Within LAK ΔSCF on r²SCAN geometries, a Si atom (bonded to 2 O at 1.64 to 1.65 Å and 4 Mo at 2.55 to 2.98 Å; 2.0 Å into the amorphous SiO2 from the electrode's outer plane) in a stack of metal-insulator-metal stack (amorphous SiO₂, Mo(110) electrodes, O excess of 1.8 atoms/nm²) (remark: atoms' shifts narrowly missed their lab check; one small model of the interface; the stack has a lower, rebuilt form; the oxide's binding energies are probably too high) is found to have a Fermi-level-referenced Si 2p binding energy (calibrated with one measured line) of 100.65 eV.
Bis(cyclopentadienyl)cobalt adsorbed on a full inhibitor layer of aniline (bound by aniline → C6H6N* + ½ H2; 2.0 per nm²) on clean Co(0001) (1.47 nm² cell, gas at 10 Pa) was studied in transition-state theory on r²SCAN+rVV10 (remark: not checked against measurements; the inhibitors move aside, over an unknown barrier; with estimated vibrations), where its log10 of the equilibrium fractional coverage by the intact molecule at 250 °C, ignoring reactions equals -6.3.
interstitial H near the interface of amorphous Al2O3 on amorphous InGaZnO4 (4.5 Å into the amorphous InGaZnO4 from interface 1, bonded to 1 O at charge +1, bonded to 1 Ga at charge -1, Fermi level at the VBM of amorphous InGaZnO4, against H2 molecules) was studied in HISS (remark: one site in one model; its depth differs with its charge; not checked against measurements), where its E_f (q = +1) equals -3.89 eV.
An O atom (bonded to 3 In and 1 Zn; 3.40 Å from the defect) at an O vacancy holding one H (charge +1; as H on metal; the missing O was bonded to 3 In; nearest metals In at 2.0 Å, In at 2.0 Å, In at 2.2 Å, Ga at 3.5 Å and Zn at 3.7 Å) in amorphous In-Ga-Zn oxide (In:Ga:Zn = 3:1:2) was studied in r2SCAN (remark: not checked against measurements; a learned potential made the glass; without the cell's charged background, about 0.2 eV higher per unit of positive charge; with the core hole its sign may differ), where its initial-state O 1s core-level shift (CLS) from the mean O binding energy in the defect-free film equals 0.01 eV and its initial-state chemical shift of the O 1s XPS binding energy from the same atom's defect-free value equals 0.09 eV.
the reaction CH2NH* → CHNH* + H* on Si-terminated ZrSi2(021) (axes c < a < b) was studied in RPBE//rev-vdW-DF2, where its activation energy from the adsorbed reactant equals 1.04 eV and its transition-state energy relative to the gas-phase reactant equals -0.13 eV.
Within B2GP-PLYP-D3(BJ)//ωB97X-D3(BJ), the gas-phase dissociative ionization e⁻ + As(SiH3)3 → As(SiH3)2 + SiH3⁺ + 2 e⁻ (remark: not checked against measurements) is found to have a thermodynamic threshold energy at 0 K of 10.90 eV.
Within CCSD(T)//ωB97X-D3(BJ), Al(CH₃)₂Cl + SiH₄ → Al(SiH₃)(CH₃)Cl + CH₄ (silylation, gas phase) (remark: not checked against measurements) is found to have an enthalpy of activation at 298 K (singlet pathway, from separated reactants) of 151.3 kJ mol⁻¹.
Within HSE06, interstitial O near the a-HfO₂/a-InGaZn₄O₇ interface (3.3 Å into the amorphous InGaZn4O7 from interface 1, bonded to 1 O + 2 Zn at charge 0, bonded to 1 Hf + 3 Zn at charge -2) (remark: one site in one model; shallow levels aren't counted; includes a wider rearrangement of the stack; the defect moves or rebonds away from this site; its depth differs with its charge) is found to have a most stable defect charge state with the Fermi energy at the amorphous InGaZn₄O₇ valence-band edge of 0.00 e and a thermodynamically stable charge state for E_F at the a-InGaZn₄O₇ CBM of -2 e.
Within LDA on r²SCAN+rVV10 geometries, a free-standing HfO₂ slab (parent phase: monoclinic P21/c, orientation: (100), cation layers: 6) (with 4 H2O taken up on each face per 27 Å² cell) (remark: not checked against measurements; some molecules are loosely bound and turn easily; sensitive to the arrangement of H) is found to have a size of the vacuum-level shift from one face to the other of 0.01 eV.
Within r2SCAN, a Zn atom (neighbours O at 1.91, 1.95, 2.05 and 2.09 Å; nearest metal Ga at 2.85 Å; 5.24 Å from the defect) at an O vacancy holding one H (charge 0; as H on metal; the missing O was bonded to 2 Ga and 1 Zn; nearest metals Ga at 1.7 Å, Ga at 2.1 Å, Zn at 2.2 Å, Ga at 3.1 Å and Ga at 3.3 Å) in amorphous Ga-Zn oxide (Ga:Zn = 2:1) (remark: a learned potential made the glass; it may ionize in a larger cell; this form is never the stable one in HSE06) is found to have a s-orbital spin population in the atom's PAW sphere of 0.004 electrons, a spin-up minus spin-down p occupancy of the atom's PAW sphere of 0.003 electrons and a d contribution to the atomic spin moment inside the PAW sphere of 0.002 electrons.
MeOH adsorbed on bare CoSi2(111), ending in a Si-Co-Si trilayer (coverage 0.91 per nm², intact) was studied in rev-vdW-DF2, where its shortest adsorbate–surface O–Si distance equals 1.97 angstrom.
H atom transfer from adsorbed CH₃CHCHC to the Al-terminated θ-CuAl₂(001) surface, leaving CH₃CCHC* was studied in harmonic transition-state theory on optB88-vdW//rev-vdW-DF2 (remark: the same calculation in rev-vdW-DF2 missed its lab check on barriers), where its lg(k_fwd/s⁻¹) at 200 °C equals 0.7, its lg(k_fwd/s⁻¹) at 300 °C equals 2.9 and its lg(k_fwd/s⁻¹) at 400 °C equals 4.4.
an O vacancy in amorphous In-Ga-Zn oxide (In:Ga:Zn = 3:2:1) (174-atom sample no. 1) was studied in DD-PBE0 + transition-state theory with r²SCAN prefactors (remark: a learned potential made the glass; not checked against measurements; the highest saddle's energy is only estimated), where its base-10 logarithm of the defect diffusivity in cm²/s at 100 °C in the +2 charge state equals -21.0, its base-10 logarithm of the defect diffusivity in cm²/s at 200 °C in the +2 charge state equals -16.6, its base-10 logarithm of the defect diffusivity in cm²/s at 300 °C in the +2 charge state equals -13.8 and its base-10 logarithm of the defect diffusivity in cm²/s at 400 °C in the +2 charge state equals -11.8.
Within rev-vdW-DF2, the band of the antisymmetric C-H stretch of CH3 bonded to Ge (2 modes per cell) at the reacting site after the step SiH3CH3(g) → SiH3* + CH3* (at the two atoms of one dimer (bare Ge and bare Ge)) on otherwise hydrogen-saturated 2×1 silicon (001) surface (2.4 nm² cell) (remark: not checked against measurements; the product may have lower forms) is found to have an infrared band strength per cell for out-of-plane polarisation of 0.2 km/mol.
Mo on Ga's site in zinc-blende GaP [F-43m] (charge -1, no free-carrier scattering, 1e20 defects/cm³) was studied in r²SCAN + T-matrix and Boltzmann transport (remark: this method missed its lab check on dopants that give free carriers; the defect's scattering is probably a little low), where its κ_ph at 300 K for a 20 nm phonon-boundary scattering length equals 7.43 W/(m K), its κ_ph at 300 K for a 100 nm phonon-boundary scattering length equals 19.0 W/(m K) and its κ_ph at 300 K for a 1000 nm phonon-boundary scattering length equals 46.4 W/(m K).
The reaction O-[C3H9Si]* + HfCl4 → O-HfCl3* + [C3H9Si]Cl at a full inhibitor layer of (dimethylamino)trimethylsilane (bound by SiMe3(NMe2) + H* → SiC3H9* + C2H7N; 3.4 per nm²) on OH-terminated amorphous TiO₂ (4.1 OH nm⁻²) (1.46 nm² cell) was studied in HSE06-D3(BJ)//r²SCAN+rVV10 (remark: not checked against measurements; includes a rearrangement of the surface; one patch of a glass that a learned potential made), where its reaction energy with the products still adsorbed, referenced to the separated reactants equals -1.44 eV.
Within r²SCAN+rVV10, a wurtzite-phase Al₀.₇₅Y₀.₂₅N (0001) layer between two grounded N-terminated NbN (111) contacts (8 cation planes thick, ordered alloy with zigzag chains of the rarer cation, rock-salt NbN strained to fit the film, abrupt single-domain model) (remark: not checked against measurements; the electrode is strained by up to 7.4%; an electrode reconstructed) is found to have an out-of-plane polarisation at the film centre normalised to the bulk value of 99 %.
Bi_Zr in tetragonal ZrO₂ was studied in G₀W₀@r²SCAN + r²SCAN relaxation energies (remark: spin-orbit coupling matters here, and is left out; the host's gap may be too narrow; not converged with the cell's size; not checked against measurements), where its (+1/−1) level relative to the valence band maximum equals 2.09 eV.
Si_N in AlN (net spin 1 μB at charge +4 and 2 μB at charge +3) was studied in HISS (remark: it has rearranged away from the named sites; one charge is never the lowest (negative U); an unsure charge correction; one vibration describes it poorly; from an extrapolated curve; such barriers missed their lab check, and real ones can be far lower), where its classical barrier to hole trapping by the defect in charge state +3, from configuration-coordinate curves equals 0.01 eV.
Within r²SCAN+rVV10, SiMe3(NMe2) adsorbed on W(110), with half a layer of O in threefold hollows (2×1) (coverage 0.88 per nm², intact) (remark: not checked against measurements) is found to have an adsorption energy (negative if bound) of -0.85 eV.
the transition state for the abstraction channel leading to WF₅ + CH₃F in the gas-phase reaction of WF₆ with CH₃ (doublet path) was studied in ωB97X-D3(BJ), where its W-F distance (breaking bond) equals 1.91 angstrom, its breaking-bond W-F MBO equals 0.78, its length of the forming C–F bond equals 1.99 angstrom and its Mayer bond order of the incipient C···F bond equals 0.22.
the gas-phase reaction ZnH(vinyl) → ZnH + vinyl was studied in a collision-limit estimate on CCSD(T)//PBE0-D3(BJ) (remark: not checked against measurements), where its upper bound on log10(k∞/s⁻¹) at 200 °C equals -21.0, its upper bound on log10(k∞/s⁻¹) at 300 °C equals -14.3 and its upper bound on log10(k∞/s⁻¹) at 400 °C equals -9.5.
Ag grain boundary diffusion along the Σ9 (221)[1-10] symmetric tilt boundary in fcc Au was studied in RPBE (remark: the same calculation in r2SCAN missed its lab check), where its segregation energy from the Au lattice interior, most stable bulk site as reference (negative = stable segregation) equals -0.03 eV.
Within ωB97X-D3(BJ), gaseous HfH(CH3)Cp2 is found to have an electric dipole moment of 2.21 D.